First-principles data

## famatinite (Cu₃SbS₄)
DFT (PBEsol) results
density of states within about 0.4 eV of the Fermi energy: 0.339 states/eV per atom

## A15 Mo3Ge (Pm-3n), Sr substituting for Mo, 1 in 24
DFT (PBEsol) results
density of states within about 0.4 eV of the Fermi energy: 0.514 states/eV per atom

## Ca2Pd (P31m), Ni substituting for Pd (site 2 of 2), 1 in 9
HSE06 hybrid DFT results
density of states within about 0.4 eV of the Fermi energy: 0.431 states/eV per atom

## monoclinic Sr₇In₃O₂ (P2/m, no. 10), neutral indium vacancy defect (next to 12 Sr), 24-atom cell
optB86b-vdW results
density of states within about 0.4 eV of the Fermi energy: 0.401 states/eV per atom

## tetragonal Sr₂PtNi₃Ge₄ (P4̄m2, no. 115), neutral germanium vacancy defect (site 1 of 3), 30-atom cell
HSE06 hybrid DFT results
density of states within about 0.4 eV of the Fermi energy: 0.475 states/eV per atom

## monoclinic Pt₅Al (C2/m, no. 12)
BEEF-vdW results
density of states within about 0.4 eV of the Fermi energy: 0.784 states/eV per atom

## tetragonal NbPt₃ (I4/mmm, no. 139)
r2SCAN+SOC results
density of states within about 0.4 eV of the Fermi energy: 0.528 states/eV per atom

## hexagonal Nb₃Te₄ (P6₃/m, no. 176), iodine substituting for tellurium (6-fold site), 1 in 16
BEEF-vdW results
density of states within about 0.4 eV of the Fermi energy: 0.453 states/eV per atom

## triclinic LiO₈ (P1̄, no. 2), calcium substituting for lithium, 1 in 4
TM results
remark: doubtful: a missing or small moment may come from starting with too little spin, or none
density of states within about 0.4 eV of the Fermi energy: 0.356 states/eV per atom

## monoclinic Ir₅Al₆ (C2/m, no. 12), tin substituting for aluminum (12-fold site), 1 in 18
GAM results
density of states within about 0.4 eV of the Fermi energy: 0.268 states/eV per atom

## Y6Sb2AsTe3 (P-1), neutral Te vacancy (site 2 of 2), 36-atom cell
HISS results
density of states within about 0.4 eV of the Fermi energy: 0.329 states/eV per atom

## monoclinic YRh₂NiB (P2/m, no. 10), carbon substituting for boron, 1 in 6
SOGGA results
density of states within about 0.4 eV of the Fermi energy: 0.301 states/eV per atom

## monoclinic MoAl₄ (Cm, no. 8)
r2SCAN+D3(BJ) results
density of states within about 0.4 eV of the Fermi energy: 0.335 states/eV per atom

## hexagonal BaSrMg₁₂Zn₈ (P6̄m2, no. 187)
BEEF-vdW results
remark: doubtful
density of states within about 0.4 eV of the Fermi energy: 0.400 states/eV per atom

## tetragonal SnGe₇C₂ (I4̄m2, no. 119)
DFT (PBEsol) results
density of states within about 0.4 eV of the Fermi energy: 0.269 states/eV per atom

## TiMnCu4Ga2 (P4/mmm)
DFT (PBEsol) results
density of states within about 0.4 eV of the Fermi energy: 0.386 states/eV per atom
spin polarization P close to the Fermi level: 6.32 %
largest on-site spin moment: 3.505 μB